When Na$_{2}$CsF$_{3}$ in Immm, #71 is calculated with AFQMC on cohesion (with the RPA's size correction), the cohesive energy by AFQMC is 3.82 eV per atom and the share of the cohesive energy that comes from correlation is 29 %.